SCAN+rVV10 gives intermetallic Ti2Rh (space group I4/mmm) (ε_biax = +1% in the (100) plane) a calculated electronic band gap of 0.00 eV. Measurements on unstrained Ti2Rh (phase not stated) find a band gap of 0 eV (a metal, no gap).
PBEsol gives L12 Fe3Pt (ε_biax = +1.2% in the (110) plane) a calculated electronic band gap of 0.00 eV.
DD-r2SCANH predicts that tin bromide (SnBr4) (space group P-43m) has a calculated electronic band gap of 5.38 eV.
r2SCAN gives cobalt tantalum oxide (CoTaO3) (space group R-3) a calculated electronic band gap of 1.05 eV.
HSE06 gives elpasolite Cs2NaLuF6 a calculated electronic band gap of 8.85 eV.
HSE12s predicts that Na2LiOCl (space group P4/mmm) has a calculated electronic band gap of 4.81 eV.
HSE06 predicts that magnesium cadmium zinc telluride (MgCdZn4Te6) (space group Pmm2) has a calculated electronic band gap of 2.11 eV.
r2SCANh gives ZnGeO3 (space group Amm2) (ε_[010] = +1.6%, uniaxial) a calculated electronic band gap of 3.01 eV.
optPBE-vdW predicts that intermetallic Zr5In3 (space group Cmmm) (same cell size and shape as Ti5In3) has a calculated electronic band gap of 0.00 eV.
HSE06 predicts that strontium calcium oxide (Sr2CaO3) (space group P-3m1) (ε_biax = -0.5% in the (0001) plane) has a calculated electronic band gap of 4.84 eV.
HSE06 predicts that scandium gallium nitride (Sc5GaN6) (space group P2/m) has a calculated electronic band gap of 1.34 eV.
HSE06 gives tantalum nickel boride (TaNi2B2) (space group I4/mmm) (same cell size and shape as HfNi2B2) a calculated electronic band gap of 0.00 eV.